Computed values

Crystal, Symmetry, Theory, Theoretical density [g cm⁻³], Mean nearest-neighbour (NN) spacing [Å], Length of lattice vector a [Å], Length of lattice vector c [Å], Mean distance between the calcium site and the 9 closest atoms [Å]
Ca2PtNiO6, R-3, PBEsol, 6.613, 1.984, 5.461, 12.54, 2.524